Calculated properties

According to PBEsol, Fe2Co4ZnSi (P4/mmm, no. 123) ((1+1) SL) has an E_f of -0.27 eV per atom.

At the PET-MAD-S 1.6 (machine-learned potential) level, Nb10CuAg (Cmmm, no. 65) ((2+2) SL) shows an E_f of 0.11 eV per atom.

At the MACE-MPA-0 (machine-learned potential) level, CrB-type YGe shows an E_f of -0.91 eV per atom.

At the r2SCAN level, ordered FeCo2Al0.5Ga0.5 (P4/mmm, no. 123) ((1+1) SL) shows an E_f of -0.35 eV per atom.